DFT results

nitrogen vacancy with an added fluorine atom near the interface of Si3N4 deposited on the polar faces of Al0.25Ga0.75N, site in Al0.25Ga0.75N, distance to interface 1 = 3.9 Å, Al0.25Ga0.75N(0001) metal face next to Si3N4 by DFT-HSE06 (remark: one site in one model; shallow levels aren't counted) → thermodynamically stable charge state for E_F at the Al0.25Ga0.75N valence band maximum 2 e, lowest-energy charge state with the Fermi level at the Al0.25Ga0.75N CBM 0.00 e
Ga_Si near the SiO2/Al0.25Ga0.75N polar-face interfaces, 5.8 Å inside the a-SiO2 layer, measured from interface 2 with the N-face (000-1) of Al0.25Ga0.75N, site bonded to 4 O atoms by HISS (remark: one site in one model; shallow levels aren't counted; includes a wider rearrangement of the stack) → thermodynamically stable charge state for E_F at the Al0.25Ga0.75N valence band maximum 2 e, lowest-energy charge state with the Fermi level at the Al0.25Ga0.75N CBM -1 e